First-principles data

gaseous LaCp2(SH)⁺, doublet, cation of: bis(cyclopentadienyl)(sulfanyl)lanthanum | ωB97X-D3(BJ) | highest Hirshfeld spin population on one cyclopentadienyl ligand 0.38 | stockholder spin population of the HS ligand 0.60